| compound | functional | remark | ΔG_ads (harmonic approximation, 200 °C, 10 Pa) [eV] | ΔG_ads (harmonic approximation, 300 °C, 10 Pa) [eV] | ΔG_ads (harmonic approximation, 400 °C, 10 Pa) [eV] |
|---|---|---|---|---|---|
| Mo(111) with adsorbed NH₃ | r2SCAN+rVV10//rev-vdW-DF2 | the same calculation in rev-vdW-DF2 missed its lab check on binding energies | -0.11 | 0.10 | 0.31 |